Computed values

slab model of the orthorhombic Pca21 HfO2 (100) surface (free-standing, 6 cation layers), bulk P along [001], NH3 surface density of 2 per 25 Å² on each of the two faces / r²SCAN+rVV10 (remark: not checked against measurements; it may have no barrier to the lower form; only metastable) / effective coordination number (ECN) in cation layer 1 from the surface, top and bottom averaged: 5.5 / effective coordination number (ECN) in cation layer 2 from the surface, top and bottom averaged: 6.0
CH3NCH2* on Pt(111) / RPBE//rev-vdW-DF2 (remark: the same calculation in rev-vdW-DF2 missed its lab check) / ΔE_ads (negative for stable adsorption): -0.46 eV / E_f [CH4(g)/NH3(g)/H2(g) reference]: 2.86 eV
cubic BAs (F-43m), interstitial Cr, in the lowest form on its migration path / DFT-r2SCAN (remark: not checked against measurements) / relaxation volume in charge state +1 with the Fermi level at the valence band maximum: 14.9 Å^3 / defect relaxation volume in charge state +1 at EF = E_CBM: 13.8 Å^3
amorphous indium gallium zinc oxide with an atomic ratio of In:Ga:Zn = 2:1:2, In atom (bonded to 5 O; 2.86 Å from the defect) at interstitial H (charge -1; as a hydroxyl; nearest metals Zn at 2.4 Å, In at 2.5 Å, Zn at 2.7 Å, In at 2.9 Å and In at 3.0 Å) / DFT-r2SCAN (remark: such values missed their lab check, which had only other elements; a learned potential made the glass; it may ionize in a larger cell; metals trap two of the electrons, and in HSE06 such forms are almost never as stable as charge +1) / ¹¹⁵In quadrupolar coupling constant C_Q: 130 MHz / EFG asymmetry parameter η: 0.59
corundum (aluminum oxide), Al-site Mo, total spin moment of 0 μB in the -3 charge state and 1 μB in the -4 charge state, with a metastable structure in the -3 charge state / HISS (remark: a lower electronic state was found; an unsure charge correction; this method missed its lab check) / (3-/4-) defect level above the top of the valence band: 7.14 eV / (3-/4-) defect level below the bottom of the conduction band: 2.31 eV
pristine AlN(10-10), surface N atom (bonded to 3 Al, and to Hf of the adsorbate; 0.2 Å above the adsorbate-free surface's top heavy atom; one of 2 alike) beside reacted HfCp(NMe2)3 (split into C9H17HfN2 (on Al and N) and C2H6N (on Al)), 0.59 nm⁻² coverage / r²SCAN on r²SCAN+rVV10 geometries (remark: other products may be lower) / initial-state Bader charge of N (no core hole): -2.21 e / Bader charge of N with the core hole (hole charge included): -1.68 e / range (max − min) of N 1s shifts over like atoms in the initial-state approximation: 0.24 eV
SiO2 (amorphous, surface OH: 4.1 nm⁻²), band of the Si-O stretch of OH bonded to Si (3 modes per cell) at the reacting site before the step O-H* + SiMe3Cl → O-SiMe3* + HCl, 1.5 nm² surface cell / rev-vdW-DF2 (remark: such values missed their lab check in r2SCAN+rVV10; one small patch, and a learned potential made the glass) / intensity-weighted mean harmonic frequency: 926 1/cm
hydroxylated hexagonal La2O3(0001), with 10.0 OH per nm², surface O atom (bonded to 3 La, and to Al of the adsorbate; 0.3 Å below the adsorbate-free surface's top heavy atom) beside the adsorbed product of the step O-AlCl2* + H2O → O-AlCl(OH)* + HCl (earlier: AlCl3 monomer binds at O-H and loses Cl as HCl), coverage 0.83 per nm² / r²SCAN ΔSCF on r²SCAN+rVV10 geometries (remark: its lab check passed, but had no case like this; one of several forms of this termination; the surface is metastable, as it has a lower form; the product may have lower forms; a little less sure, as it converged slowly) / binding energy Eb of the oxygen 1s level with respect to the vacuum level of the surface without adsorbates (calibrated to one measured line): 532.84 eV
Mo replacing Al at the Σ9 (221) symmetric tilt boundary about [1-10] in CsCl-type NiAl, solute on the Al site 2.2 Å away from the interface plane, boundary area of 0.74 nm² per solute atom / DFT-r2SCAN (remark: not checked against measurements) / solute binding energy relative to a substitutional site in bulk NiAl, negative if bound: -0.92 eV
Al2O3 film on the Si(001) substrate, Si atom (bonded to 4 Si at 2.35 to 2.37 Å; 5.6 Å from the defect's centre; 8.6 Å into the Si from the other interface) at interstitial H (charge -1; 7.4 Å into the Si from the interface) in a stack / DFT-HSE06 (remark: one small model of the interface) / Si IAO charge (ground state): 0.00 e
Si(111), with one H on each top Si atom, ordered monolayer of the alkene C13H27N (Si-H* + R-CH=CH2 → Si-CH2CH2R*, R = 11-aminoundecyl), 3.13 molecules per nm², 2 per cell / rev-vdW-DF2 (remark: this kind of calculation missed its lab check) / monolayer thickness d between the uppermost atoms of the uncoated substrate and of the molecules, neglecting H: 10.9 Å
cubic trimolybdenum silicide (No. 223), interstitial Ga diffusion / DFT-r2SCAN (remark: not checked against measurements) / migration barrier in all three dimensions: 1.22 eV / formation energy of the highest transition state for Ga migration, referenced to bulk Ga: 7.46 eV
β-Si3N4(0001) covered with OH (6.0 nm⁻²) and NH (6.0 nm⁻²), band of the symmetric C-H stretch of CH3 bonded to Si (3 modes per cell) at the reacting site after the step O-H* + SiMe3(NMe2) → O-SiMe3* + HNMe2, 1.5 nm² surface cell / r²SCAN+rVV10 (remark: such values missed their lab check in r2SCAN+rVV10; the product may have lower forms) / intensity-weighted mean harmonic frequency: 3006 1/cm / anharmonicity-corrected wavenumber (Morse model): 2879 1/cm / harmonic frequency of the deuterated isotopologue (D replacing H): 2161 1/cm
monolayer GaSe-type AlSe on a polar monolayer of CuInP2Se6, √3×√3 on 1×1 cells, rotated by 30°, the polar layer strained to fit, the polar layer's dipole away from GaSe-type AlSe, which lies on its side without the Cu / optB86b-vdW (remark: not checked against measurements) / valence band offset (GaSe-type AlSe's edge minus the polar layer's): -0.047 eV / valence band edge of GaSe-type AlSe relative to the vacuum below the polar layer: -5.647 eV / conduction band offset (GaSe-type AlSe's edge minus the polar layer's): 1.011 eV / conduction band edge of GaSe-type AlSe relative to the vacuum below the polar layer: -3.689 eV
a-GaZnO (Ga:Zn = 1:1), H atom (neighbours Ga at 1.56 Å (which has 3 O); nearest O at 2.78 and 2.80 Å) at an O vacancy holding one H (charge -1; as H on metal; the missing O was bonded to 1 Ga and 3 Zn; nearest metals Ga at 1.8 Å, Zn at 2.6 Å, Zn at 2.6 Å, Zn at 2.7 Å and Ga at 2.8 Å) / LAK on r²SCAN geometries (remark: such values missed their lab check, which had only other elements; a learned potential made the glass; metals trap two of the electrons; includes a lasting rearrangement of the glass) / NQCC C_Q for ²H: 0.077 MHz / EFG asymmetry parameter η: 0.02
cubic gallium(III) phosphide (No. 216), substitutional As on the Ga site at the P core of the Lomer edge dislocation, Burgers vector 1/2⟨110⟩, line along ⟨110⟩, glide plane (001), core structure: 5/7 ring, one defect per 15.4 Å of line / DFT-r2SCAN (remark: this method missed its lab check in Si; may be much too strong, as the cell's other dislocations add to the shear; the crystal between the cell's cores is strongly sheared) / defect–dislocation binding energy at EF = EV + 0.34 eV, positive for attraction: 0.53 eV / defect–dislocation binding energy at EF = EV + 1.14 eV, positive for attraction: 1.25 eV
an O vacancy with added H near the interface of SiO2 on Si0.75Ge0.25(001) strained to Si, 0.4 Å into the amorphous SiO2 from interface 1 / DFT-r2SCAN (remark: one site in one model; its depth differs with its charge; not checked against measurements) / passivation reaction energy relative to H2 molecules, with the Fermi level at Si0.75Ge0.25 midgap (negative if exothermic): 0.73 eV
W on the Ni site at the (011) twin boundary in MnP-type NiSi, with 1.51 solute atoms per square nanometre / DFT-r2SCAN / shortest tungsten-silicon distance: 2.35 Å / shortest tungsten-nickel distance: 2.70 Å / net atomic charge of the W solute from Bader analysis: 0.12 e / change in grain boundary normal expansion with respect to the clean boundary: 0.07 Å
gaseous Al(tBu)2, name: bis(tert-butyl)aluminium / G0W0@ωB97X-D3(BJ)//ωB97X-D3(BJ) (remark: not checked against measurements) / IE of occupied level 13, numbered from the top with degenerate levels merged: 15.8 eV / IE of occupied level 14, numbered from the top with degenerate levels merged: 17.9 eV / IE of occupied level 15, numbered from the top with degenerate levels merged: 22.1 eV / IE of occupied level 16, numbered from the top with degenerate levels merged: 24.9 eV
tetragonal Al3 Ru2 (No. 139), solute Ti atoms, rich limits from the elemental reference phases or the onset of spontaneous vacancy formation, neglecting secondary compound phases / PBEsol on r²SCAN geometries (remark: the same calculation in r2SCAN missed its lab check; this route is in doubt) / Ru-rich equilibrium activation enthalpy of diffusion via V_Ru, with its most stable site as the zero of energy: 7.95 eV / equilibrium activation energy Q for diffusion via Al vacancies in the Ru-rich limit, measured from its lowest-energy site: 2.94 eV / equilibrium activation energy Q for diffusion via Ru vacancies in the Al-rich limit, measured from its lowest-energy site: 3.84 eV / Al-rich equilibrium activation enthalpy of diffusion via V_Al, with its most stable site as the zero of energy: 4.41 eV
fluorine-passivated β-Ga2O3(010) with 11.6 fluorine atoms per nm², ligand transfer F* + SiF3Cl → Cl* + SiF4, which hands Cl to a top Ga atom (originally bonded to 3 F and 2 O), 1.37 nm² supercell / HSE06-D3(BJ)//r²SCAN+rVV10 (remark: r2SCAN+rVV10 missed its lab check on barriers; the barrier may be largely the molecule's release from another site; the surface is metastable, as it has a lower form) / forward activation barrier starting from the adsorbed reactant: 0.48 eV / energy of the TS referenced to the separated reactants: -0.30 eV / backward barrier from the adsorbed product state: 0.19 eV
InAlP2 (space group P-4m2) in which Cd replaces 6.25% of the In atoms (6.8×10²⁰ cm⁻³), periodically doped ordered alloy, neutral impurities, r2SCAN cell parameters from before doping, excluding SOC / TASK on r²SCAN geometries (remark: not checked against measurements) / change in VBM energy due to doping, with the host atom cores as reference: 0.097 eV / fraction of spectral weight preserved at the valence band edge: 95 % / projection of the VBM state onto Cd: 3.3 % / ΔEC on doping (host-core aligned): 0.062 eV / spectral weight retained by the conduction band edge: 99 % / Cd-projected weight of the conduction-band edge: 1.3 %
hafnon (hafnium orthosilicate), Hf-site Ti adjacent to O-site N, charge -1, atom: N with 1 Si at 1.68 Å, 1 Ti at 1.83 Å and 1 Hf at 2.25 Å, part of the defect / HSE06 ΔSCF on r²SCAN geometries (remark: such values missed their lab check) / ΔEB(N 1s) relative to N_O (q = -1): 0.78 eV
NiCl2* dissociation into NiCl* and Cl* on Si-terminated NiSi2(111) with 15.6 preadsorbed Ni atoms per nm², supercell area of 1.15 nm² / harmonic transition-state theory on rev-vdW-DF2 (remark: this method missed its lab check on clean surfaces' barriers) / log10 of the forward rate coefficient in s⁻¹ at 200 °C: 7.9 / log10 of the forward rate coefficient in s⁻¹ at 300 °C: 8.7 / log10 of the forward rate coefficient in s⁻¹ at 400 °C: 9.3 / log10 kb (s⁻¹ per site, unit coverages) at 300 °C: 11.4 / log10 of the reactive sticking probability at 300 °C: 0.0
3C-SiC (F-43m), P on Si's site next to a vacancy of Si, 3C polytype, charge 0, spin 3/2, about Cs symmetry / DFT-HSE06 / combined contribution of all carbon atoms to the net spin magnetisation: 2.87 electrons / combined contribution of all phosphorus atoms to the net spin magnetisation: 0.01 electrons / combined contribution of all silicon atoms to the net spin magnetisation: 0.12 electrons
amorphous indium gallium zinc oxide with an atomic ratio of In:Ga:Zn = 2:3:1, O atom (neighbours Ga at 1.94 Å (which has 3 O), Zn at 1.99 Å (4 O), In at 2.12 Å (5 O), In at 2.38 Å (4 O); 2.15 Å from the defect) at an O vacancy holding one H (charge -1; as H on metal; the missing O was bonded to 2 In and 1 Ga; nearest metals In at 1.6 Å, Ga at 2.4 Å, In at 2.4 Å, Ga at 2.8 Å and Zn at 3.1 Å) / LAK ΔSCF on r²SCAN geometries (remark: not checked against measurements; a learned potential made the glass; metals trap two of the electrons, and in HSE06 such forms are almost never as stable as charge +1; without the cell's charged background, about 0.2 eV higher per unit of positive charge) / O 1s BE shift vs. mean O BE of the defect-free film: 0.01 eV
OH-terminated anatase TiO2(001) with 4.7 terminal OH groups per nm², reaction O-H* + Si2Cl6 → O-Si(SiCl3)Cl2* + HCl (first ligand exchange; SiCl3 = trichlorosilyl), 1.28 nm² supercell / ωB97M-V//r²SCAN+rVV10 (remark: not checked against measurements; other bonds change too) / E(separated products) − E(separated reactants): -0.12 eV / ΔE_rxn from the separated reactants to the adsorbed products, prior to desorption: -0.19 eV / energy needed to release the adsorbed product into the gas phase: 0.07 eV
ZrSi2 (Cmcm), He trapped at a vacancy of Zr, He next to 10 Si / DFT-r2SCAN (remark: rough, from a coarse k-mesh) / relaxation volume: -4.8 Å^3
a-GaZnO (Ga:Zn = 1:2), O atom (neighbours Zn at 1.92 Å (which has 4 O), Zn at 1.93 Å (4 O), Zn at 2.02 Å (3 O), Zn at 2.06 Å (5 O); 3.53 Å from the defect) at an O vacancy (charge 0; the missing O was bonded to 1 Ga and 3 Zn; nearest metals Zn at 1.7 Å, Zn at 1.8 Å, Zn at 1.9 Å, Ga at 3.0 Å and Zn at 3.2 Å) / r²SCAN with a full core hole (remark: such values missed their lab check; a learned potential made the glass; includes a lasting rearrangement of the glass) / chemical shift of the O K absorption edge onset vs. the same atom with the defect absent: -0.19 eV / shift of the intensity-weighted mean energy of the O K-edge absorption vs. the same atom with the defect absent: 0.11 eV
CH3C(O)OOH + Si(OH)3(SiH2F) → CH3COOH + Si(OH)3(OSiH2F) (in water), in pure water, 1 M undissociated molecules, continuum solvation only / LC-ωPBE-D3(BJ)/SMD//B3LYP-D4 (remark: checked against only a few measurements) / Gibbs free energy change for the reaction at 25 °C: -574.2 kJ mol⁻¹
monoclinic IGZO (No. 10), Ga-site Mn, Ga and Zn ordered in rows, charge -1, spin 5/2, about Cs symmetry, nucleus: In with 6 O at 2.15 to 2.22 Å, 3.63 Å from the atom with the most spin, mean of 2 alike / DFT-HSE06 (remark: the isotropic part lacks core polarization) / principal ¹¹⁵In hyperfine coupling constant of smallest magnitude: 9.49 MHz / indium-115 hyperfine tensor eigenvalue with the second-largest absolute value: 9.74 MHz / principal ¹¹⁵In hyperfine coupling constant of largest magnitude: 11.0 MHz
ordered Hf0.5Zr0.5O2 (No. 7), interstitial H adjacent to Hf-site Sc, polar orthorhombic phase, Hf and Zr in alternate (001) planes, charge +1, spin 1/2, about C1 symmetry, nucleus: Sc with 7 O at 2.05 to 2.32 Å and 1 H at 2.28 Å, part of the defect, 2.15 Å from the atom with the most spin / DD-PBE0 on HSE06 geometries / site spin magnetisation (Voronoi-cell integration): -0.012 electrons